Simulation summary

When rhombohedral Al2CS (R3m, #160) (+1% uniaxial strain parallel to [11-20]) is calculated with LDA, the lattice constant c is 17.84 Å, the density is 2.700 g/cm³, the mean distance to the nearest neighbour is 2.019 Å, the shortest distance from C to its first shell of neighbours is 1.890 Å, the longest distance from C to its first shell of neighbours is 2.010 Å and the mean transverse strain is -0.235 %.

We ran LDA on tetragonal CaClMoS2 (I-4m2, #119) (+1.5% uniaxial strain parallel to [100]) and found that its lattice constant c is 15.54 Å, its density is 3.416 g/cm³, its mean distance to the nearest neighbour is 2.437 Å, its shortest distance from S to its first shell of neighbours is 2.259 Å, its longest distance from S to its first shell of neighbours is 2.269 Å and its mean transverse strain is -0.430 %.

We ran LDA on tetragonal potassium bifluoride (KHF2) (I4/mcm, #140) (+0.75% uniaxial strain parallel to [100]) and found that its lattice constant c is 6.494 Å, its density is 2.665 g/cm³, its mean distance to the nearest neighbour is 1.519 Å, its shortest distance from F to its first shell of neighbours is 1.144 Å, its longest distance from F to its first shell of neighbours is 1.144 Å and its mean transverse strain is -0.247 %. In experiments on unstrained KHF2 (tetragonal, I4/mcm), a = 5.681, c = 6.824 Å and the density is 2.37 g/cm³ (298 K).

When hexagonal cadmium telluride (CdTe) (P6422, #181) is calculated with PBEsol (remark: doubtful), the lattice constant c is 10.27 Å.

We ran PBE on YCo5 (P6/mmm) (-1% biaxial strain in the (10-10) plane) and found that its lattice constant c is 3.905 Å, its density is 7.795 g/cm³, its mean distance to the nearest neighbour is 2.480 Å, its shortest distance from Y to its first shell of neighbours is 2.833 Å, its longest distance from Y to its first shell of neighbours is 3.149 Å and its strain normal to the (10-10) plane is 1.128 %. Experimentally, unstrained YCo5 (CaCu5 type, P6/mmm) has a = 4.935, c = 3.964 Å. Experimentally, unstrained YCo5 (hexagonal, P6/mmm) has a density of 7.69 g/cm³.

When tetragonal BaCaO6Ti2 (P4mm, #99) is calculated with PBE (remark: doubtful), the lattice constant c is 4.243 Å.

We ran PBEsol on monoclinic LaO6Pb2Ta (C2/m, #12) (remark: doubtful) and found that its lattice constant c is 6.188 Å.

We ran r2SCAN on Cs2Zn3ZrF12 (R-3m) (+2.4% biaxial strain in the (0001) plane) (remark: doubtful) and found that its lattice constant c is 18.97 Å, its longest distance from Zn to its first shell of neighbours is 2.127 Å and its strain normal to the (0001) plane is -1.887 %.

When tetragonal NiPtSi2 (P4mm, #99) (+2% uniaxial strain parallel to [100]) is calculated with r2SCAN, the lattice constant c is 4.827 Å, the density is 9.814 g/cm³, the mean distance to the nearest neighbour is 2.345 Å, the shortest distance from Ni to its first shell of neighbours is 2.295 Å, the longest distance from Ni to its first shell of neighbours is 2.835 Å and the mean transverse strain is -0.800 %.

When tetragonal Co6NbTa (P4/mmm, #123) (+1% uniaxial strain parallel to [100]) is calculated with PBEsol, the lattice constant c is 7.147 Å, the density is 11.26 g/cm³, the mean distance to the nearest neighbour is 2.526 Å, the shortest distance from Ta to its first shell of neighbours is 2.529 Å, the longest distance from Ta to its first shell of neighbours is 2.545 Å and the mean transverse strain is -0.312 %.

When tetragonal MgO2Zn (P4/nmm, #129) is calculated with PBE (remark: doubtful), the lattice constant c is 13.88 Å.

When MgCdZnO3 (P-3m1) (-1% biaxial strain in the (11-20) plane) is calculated with PBEsol, the lattice constant c is 15.25 Å, the density is 6.562 g/cm³, the mean distance to the nearest neighbour is 2.143 Å, the shortest distance from Zn to its first shell of neighbours is 2.112 Å, the longest distance from Zn to its first shell of neighbours is 2.176 Å and the strain normal to the (11-20) plane is 0.926 %.